Calculated properties

1. CsGdCdSe3 (space group Cmcm), gallium-for-cadmium substitution (Ga_Cd), 1 in 6: PBEsol lattice parameter along the a axis 4.254 Å, length of lattice vector b 15.87 Å, c-axis length 11.07 Å, average bond length at the dopant site (4 nearest neighbors) 2.432 Å, relative change in volume per atom 0.494 %
2. Ni2CuBi4 (space group P2_1/m), gold-for-copper substitution (Au_Cu), 1 in 4: PBEsol lattice parameter along the a axis 3.919 Å, length of lattice vector b 12.60 Å, c-axis length 6.717 Å, average bond length at the dopant site (2 nearest neighbors) 2.518 Å, relative change in volume per atom 1.243 %
3. chalcopyrite CuAlS2: r2SCAN lattice parameter along the a axis 5.294 Å, c-axis length 10.46 Å; vs experiment: a = 5.323, c = 10.44 Å (chalcopyrite, 298 K)
4. TaVAl (space group Imma): r2SCAN lattice parameter along the a axis 4.971 Å, length of lattice vector b 5.077 Å, c-axis length 7.310 Å